Computed values

| Compound | Case | Theory | Remark | ¹⁷O quadrupolar coupling constant C_Q [MHz] |
|---|---|---|---|---|
| reduced-density amorphous InGaZnO4 (ρ = 5.53 g cm⁻³) | O atom (bonded to 1 In, 2 Ga and 1 Zn at 1.91 to 2.23 Å), non-defective cell, melt-quench realization 6 | r²SCAN with semicore states | such values missed their lab check; a learned potential made the glass | 2.70 |